crystal & symmetry & method & heat of formation [eV/atom] & lab value \\
\hline
monoclinic tantalum(III) chloride & C2/m, #12 & PBE+D3 & -1.3 & TaCl3 (phase not stated): formation enthalpy -1.4332 eV/atom (298 K) \\